DFT results

When monoclinic PdAlF5 (C2/c) is calculated with r2SCAN meta-GGA, the shear modulus is 38 GPa and the Young's modulus is 96 GPa.

When triclinic MgZn2In4Al3SnSbN12 (P1) is calculated with r²SCAN+rVV10, the shear modulus is 75 GPa.

When monoclinic ZnCoP2S6 (P2_1) is calculated with r²SCAN+rVV10, the shear modulus is 22 GPa and the Young's modulus is 55 GPa.

We ran r2SCAN meta-GGA on Hf9Si8N16 (P-31m) and found that its shear modulus is 93 GPa and its Young's modulus is 236 GPa.

We ran r²SCAN+rVV10 on monoclinic La4YAu2Bi (C2/m) and found that its shear modulus is 18 GPa and its Young's modulus is 48 GPa.

When hexagonal Y2Ni9B (P6/mmm) is calculated with r2SCAN meta-GGA, the shear modulus is 78 GPa and the Young's modulus is 204 GPa.

We ran r2SCAN meta-GGA on monoclinic Ca2As2O7 (C2/c) and found that its shear modulus is 37 GPa and its Young's modulus is 97 GPa.

We ran r²SCAN+rVV10 on CsTi3GaSb4 (P6/mmm) and found that its shear modulus is 18 GPa and its Young's modulus is 46 GPa.